DFT results

## YNb2O6(010) (C2/m), 7.6 Å thick
HISS results
remark: doubtful: it includes the strain energy of another functional's geometry
surface energy: 0.93 J/m2

## Mg3Y3IrZn2 (P-62m), (10-10) surface, 6.2 Å film
PET-MAD-S 1.6 (machine-learned potential) results
surface energy: 1.19 J/m2

## TaNb2Al(110) (P4/mmm), 11.9 Å thick
PET-MAD-S 1.6 (machine-learned potential) results
surface energy: 2.24 J/m2

## Ti2Rh6B(111) (Fm-3m), 13.5 Å thick
BLYP results
remark: doubtful: it includes the strain energy of another functional's geometry
surface energy: 1.79 J/m2

## tolovkite (IrSbS), (001) face, 9.0 Å thick
HSE06 results
surface energy: 1.30 J/m2

## ScSbSe(110) (P4/nmm), 5.4 Å thick
PET-OMat-S (machine-learned potential) results
surface energy: 0.38 J/m2

## CaAl2Si2-type BaMg2As2(11-20), 8.9 Å thick
r2SCAN results
surface energy: 0.74 J/m2

## MgScRhPd (F-43m), (110) surface, 11.2 Å film
HISS results
remark: doubtful: it includes the strain energy of another functional's geometry
surface energy: 1.47 J/m2